Crystal & Case & Method & Remark & Result \\
\hline
V_Si near the SiO2/Si0.75Ge0.25(001) interface (Si0.75Ge0.25 pseudomorphic to Si) & distance from interface 1 into the Si0.75Ge0.25: 3.5 Å & TASK & one site in one model; one charge is only metastable; the defect moves or rebonds away from this site; a nearby site is lower; a lower state of another sort isn't counted; the same calculation in HSE06 missed its lab check & thermodynamic charge transition level ε(+2/+1) referenced to the Si0.75Ge0.25 valence band maximum -0.08 eV \\
V_Si near the interface of Si0.75Ge0.25 grown pseudomorphically on Si(001) & 3.4 Å from interface 1 on the Si side & HISS & one site in one model; the same calculation in HSE06 missed its lab check & thermodynamic charge transition level ε(-1/-2) referenced to the Si0.75Ge0.25 valence band maximum 0.93 eV \\